- ZrY2O5 (C2/m, No. 12): DFT-r2SCAN net magnetic moment μ 0.0 μ_B/atom
- CuTeSeCl (P21/c): r2SCAN+rVV10 net magnetic moment μ 0.0 μ_B/atom
- Zr2BaO5 (Cmmm, No. 65): DFT-HSE06 V/N 14 Å³/atom
- Ba3Si2As4 (C2/c, No. 15), temperature: 300: Boltzmann equation in PET-MAD, on a structure that the potential relaxed and DFT didn't proportion of lattice thermal conductivity due to interband phonon tunnelling at 300 K (Boltzmann transport, machine-learned interatomic potential) 15 %, 4-phonon scattering normalised by total scattering for heat-transporting modes at 300 K (phonon Boltzmann equation, MLFF) 14 %, MLIP-BTE mean free path Λ50 at 50% thermal conductivity accumulation at 300 K 10.7 nm